DFT results

Within PBEsol+DMFT, tetragonal Fe$_2$Rh$_5$Pt [I4/mmm] (+3% biaxial strain in the (001) plane) is found to have a largest local d moment surviving at long times in the paramagnet of 2.724 μ_B and an instantaneous d-shell moment (maximum over sites) of 2.938 μ_B.

Pt3Au3NiSn [Amm2] was studied in PBEsol+DMFT, where its largest local d moment surviving at long times in the paramagnet equals 0.875 μ_B and its instantaneous d-shell moment (maximum over sites) equals 1.044 μ_B.

rhombohedral LiFeO$_3$ [R$\bar{3}$] was studied in PBEsol+DMFT, where its largest local d moment surviving at long times in the paramagnet equals 2.803 μ_B and its instantaneous d-shell moment (maximum over sites) equals 3.076 μ_B.

trigonal NiIr$_2$Si$_2$ [P$\bar{3}$m1] was studied in PBEsol+DMFT, where its largest local d moment surviving at long times in the paramagnet equals 0.092 μ_B, its instantaneous d-shell moment (maximum over sites) equals 0.982 μ_B and its mass enhancement m*/m equals 1.113.